Computed values

Si$_{7}$Y$_{4}$ (space group C2/m) was studied in r2SCAN meta-GGA, where its worst-axis ρ$_{0λ}$ equals 34.2 ×10⁻¹⁶ Ω m².
BaSrIr2Si2 (space group P4mm) was studied in r2SCAN+rVV10, where its worst-axis ρ$_{0λ}$ equals 30.4 ×10⁻¹⁶ Ω m².
CoZn (space group P4/mmm) was studied in r2SCAN meta-GGA, where its worst-axis ρ$_{0λ}$ equals 21.8 ×10⁻¹⁶ Ω m².
Ga$_{5}$InNi$_{2}$ (space group Immm) was studied in r2SCAN meta-GGA, where its worst-axis ρ$_{0λ}$ equals 22.1 ×10⁻¹⁶ Ω m².
Ge$_{2}$PdRh (space group P2$_{1}$/m) was studied in r2SCAN meta-GGA, where its worst-axis ρ$_{0λ}$ equals 32.4 ×10⁻¹⁶ Ω m².
Al$_{2}$CuPd$_{6}$ (space group P4$_{2}$/mnm) was studied in r2SCAN meta-GGA, where its worst-axis ρ$_{0λ}$ equals 12.2 ×10⁻¹⁶ Ω m².
Within r2SCAN meta-GGA, AlRuU (space group P$\bar{6}$2m) is found to have a worst-axis ρ$_{0λ}$ of 24.9 ×10⁻¹⁶ Ω m² and a transport spin polarization P$_{t}$ of -52 %.
MnSe$_{4}$Te (space group C2/m) was studied in r2SCAN+rVV10, where its worst-axis ρ$_{0λ}$ equals 73.7 ×10⁻¹⁶ Ω m² and its transport spin polarization P$_{t}$ equals 84 %.
Within r2SCAN meta-GGA, BaCa$_{2}$Mg$_{2}$Sn$_{2}$ (space group R$\bar{3}$m) is found to have a worst-axis ρ$_{0λ}$ of 78.6 ×10⁻¹⁶ Ω m².
EuHg$_{3}$ (space group P6$_{3}$/mmc) was studied in r2SCAN meta-GGA, where its worst-axis ρ$_{0λ}$ equals 15.9 ×10⁻¹⁶ Ω m².
Al$_{4}$Ni$_{2}$Sc$_{3}$ (space group P$\bar{6}$) was studied in r2SCAN meta-GGA, where its worst-axis ρ$_{0λ}$ equals 90.2 ×10⁻¹⁶ Ω m².
Ga$_{4}$LaPt$_{6}$ (space group P$\bar{6}$m2) was studied in r2SCAN meta-GGA, where its worst-axis ρ$_{0λ}$ equals 18.2 ×10⁻¹⁶ Ω m².
Within r2SCAN meta-GGA, HfIr$_{6}$Mg$_{5}$ (space group Cmmm) is found to have a worst-axis ρ$_{0λ}$ of 10.3 ×10⁻¹⁶ Ω m².
NSb$_{2}$Zr$_{6}$ (space group C2/m) was studied in r2SCAN meta-GGA, where its worst-axis ρ$_{0λ}$ equals 48.2 ×10⁻¹⁶ Ω m².
Within r2SCAN meta-GGA, AuGe$_{4}$La$_{2}$Pt (space group Amm2) is found to have a worst-axis ρ$_{0λ}$ of 34.7 ×10⁻¹⁶ Ω m².
Ir$_{3}$Ru$_{5}$ (space group Pmm2) was studied in r2SCAN meta-GGA, where its worst-axis ρ$_{0λ}$ equals 6.90 ×10⁻¹⁶ Ω m².
Within r2SCAN meta-GGA, Ca2Ni2Ga (space group Immm) is found to have a worst-axis ρ$_{0λ}$ of 35.4 ×10⁻¹⁶ Ω m².
Al$_{2}$SnTa$_{5}$ (space group Fmmm) was studied in r2SCAN meta-GGA, where its worst-axis ρ$_{0λ}$ equals 22.2 ×10⁻¹⁶ Ω m².
Bi$_{2}$NbZr$_{8}$ (space group C2/m) was studied in r2SCAN meta-GGA, where its worst-axis ρ$_{0λ}$ equals 36.5 ×10⁻¹⁶ Ω m².
Within r2SCAN meta-GGA, CaRu2Ga2C (space group P4/mmm) is found to have a worst-axis ρ$_{0λ}$ of 26.7 ×10⁻¹⁶ Ω m².
BaPdCuSi2 (space group I-4m2) was studied in r2SCAN meta-GGA, where its worst-axis ρ$_{0λ}$ equals 13.6 ×10⁻¹⁶ Ω m².
B$_{3}$FeW (space group Cmcm) was studied in r2SCAN meta-GGA, where its worst-axis ρ$_{0λ}$ equals 16.9 ×10⁻¹⁶ Ω m².
C$_{2}$SY$_{6}$ (space group C2/m) was studied in r2SCAN meta-GGA, where its worst-axis ρ$_{0λ}$ equals 126 ×10⁻¹⁶ Ω m².
Within r2SCAN meta-GGA, Sc8Sb3PTe4 (space group R-3m) is found to have a worst-axis ρ$_{0λ}$ of 27.3 ×10⁻¹⁶ Ω m².
Au$_{9}$SrZn$_{3}$ (space group C2/m) was studied in r2SCAN meta-GGA, where its worst-axis ρ$_{0λ}$ equals 16.1 ×10⁻¹⁶ Ω m².
Ba$_{2}$Pd$_{3}$Sb$_{4}$Zn (space group P$\bar{4}$m2) was studied in r2SCAN+rVV10, where its worst-axis ρ$_{0λ}$ equals 55.1 ×10⁻¹⁶ Ω m².
AsN$_{3}$Ti$_{4}$ (space group P6$_{3}$/mmc) was studied in r2SCAN meta-GGA, where its worst-axis ρ$_{0λ}$ equals 22.6 ×10⁻¹⁶ Ω m².
C$_{3}$SSc$_{6}$ (space group P2$_{1}$/m) was studied in r2SCAN meta-GGA, where its worst-axis ρ$_{0λ}$ equals 163 ×10⁻¹⁶ Ω m² and its transport spin polarization P$_{t}$ equals 22 %.
Pt$_{3}$SnSr$_{2}$ (space group R$\bar{3}$m) was studied in r2SCAN meta-GGA, where its worst-axis ρ$_{0λ}$ equals 18.4 ×10⁻¹⁶ Ω m².
Within r2SCAN meta-GGA, Al$_{2}$Pt$_{9}$W (space group P4/mmm) is found to have a worst-axis ρ$_{0λ}$ of 47.0 ×10⁻¹⁶ Ω m².
Within r2SCAN meta-GGA, As$_{4}$HfNi$_{2}$Pd$_{2}$Ti$_{2}$ (space group Pm) is found to have a worst-axis ρ$_{0λ}$ of 278 ×10⁻¹⁶ Ω m².
Within r2SCAN meta-GGA, Bi$_{2}$Mg$_{8}$Rh (space group C2/m) is found to have a worst-axis ρ$_{0λ}$ of 65.7 ×10⁻¹⁶ Ω m².